Calculated properties

Formula; Symmetry; Case; Functional; Remark; Lattice constant a [Å]; Lattice constant c [Å]; experiment
InF3; R-3c; -0.75% biaxial strain in the (0001) plane; PBEsol; doubtful; 5.305; 14.63; unstrained InF3 (VF3 type, R-3c): a = 5.419, c = 14.43 Å